DFT results

When the KClF2(11-20) surface (R-3m) (10.8 Å film) is calculated with HSE06, the mean nearest-neighbor separation is 2.046 Å, the separation of the film's two opposite outermost atomic planes is 8.565 Å and the shortest interatomic contact is 1.846 Å.
We ran r2SCAN on the CaRhSiN(100) surface (P4/nmm) (5.8 Å film) and found that its mean nearest-neighbor separation is 2.003 Å, its separation of the film's two opposite outermost atomic planes is 4.009 Å and its shortest interatomic contact is 1.655 Å.
When the MgHf2In3(110) surface (P4/mmm) (6.6 Å film) is calculated with r2SCAN, the mean nearest-neighbor separation is 3.084 Å, the separation of the film's two opposite outermost atomic planes is 4.737 Å and the shortest interatomic contact is 3.012 Å.
We ran r2SCAN on the AuAg6Zn2(110) surface (C2/m) (11.4 Å film) and found that its mean nearest-neighbor separation is 2.642 Å, its separation of the film's two opposite outermost atomic planes is 10.12 Å and its shortest interatomic contact is 2.535 Å.
When the (001) surface of Ca2MgO3 (Immm) (4.9 Å film) is calculated with HSE06, the mean nearest-neighbor separation is 2.195 Å, the separation of the film's two opposite outermost atomic planes is 3.093 Å and the shortest interatomic contact is 2.152 Å.
We ran r2SCAN on the mitrofanovite Pt3Te4(11-20) surface (R-3m) (6.0 Å film) and found that its mean nearest-neighbor separation is 2.595 Å, its separation of the film's two opposite outermost atomic planes is 4.649 Å and its shortest interatomic contact is 2.579 Å.
We ran PBEsol on a film with its surfaces parallel to the (010) planes of Cr2O3 (about 8 Å thick, with Mn for the outermost Cr) and found that its mean nearest-neighbor separation is 1.944 Å, its vertical distance between the top and bottom atoms is 6.424 Å and its nearest-neighbour distance from a substitution site to the rest of the slab is 1.888 Å.
We ran r2SCAN on the (10-10) surface of Hf6AuAs2 (P-62m) (19.3 Å film) and found that its mean nearest-neighbor separation is 2.771 Å, its separation of the film's two opposite outermost atomic planes is 17.70 Å and its shortest interatomic contact is 2.687 Å.
When the LiMgCl2Br(010) surface (P21/m) (5.6 Å film) is calculated with HSE06, the mean nearest-neighbor separation is 2.355 Å, the separation of the film's two opposite outermost atomic planes is 5.965 Å and the shortest interatomic contact is 2.276 Å.
When the MnRhCoGa(110) surface (F-43m) (8.2 Å film) is calculated with PBEsol, the mean nearest-neighbor separation is 2.458 Å, the separation of the film's two opposite outermost atomic planes is 6.420 Å and the shortest interatomic contact is 2.370 Å.
We ran r2SCAN on the (11-20) surface of PdGaO2 (R-3m) (5.9 Å film) and found that its mean nearest-neighbor separation is 1.912 Å, its separation of the film's two opposite outermost atomic planes is 4.541 Å and its shortest interatomic contact is 1.827 Å.
We ran r2SCAN on the Pd8Ag(110) surface (I4/mmm) (11.7 Å film) and found that its mean nearest-neighbor separation is 2.761 Å, its separation of the film's two opposite outermost atomic planes is 9.806 Å and its shortest interatomic contact is 2.753 Å.
We ran PBEsol on the InSb2Se(100) surface (P-1) (8.0 Å film) and found that its mean nearest-neighbor separation is 2.720 Å, its separation of the film's two opposite outermost atomic planes is 7.046 Å and its shortest interatomic contact is 2.577 Å.
When a film with its surfaces parallel to the (010) planes of KLi2Sb (about 14 Å thick (on the ordered crystal's own axes), with Na for the outermost Li) is calculated with PBEsol, the mean nearest-neighbor separation is 2.953 Å, the vertical distance between the top and bottom atoms is 14.12 Å and the nearest-neighbour distance from a substitution site to the rest of the slab is 2.977 Å.
We ran rev-vdW-DF2 on a two-dimensional (2D) nanosheet of 1T-PtSe2 (P-3m1) (2 layers) and found that its mean nearest-neighbor separation is 2.527 Å.
When the CaO(11-20) surface (P63/mmc) (9.9 Å film) is calculated with HSE06, the mean nearest-neighbor separation is 2.244 Å, the separation of the film's two opposite outermost atomic planes is 7.866 Å and the shortest interatomic contact is 2.202 Å.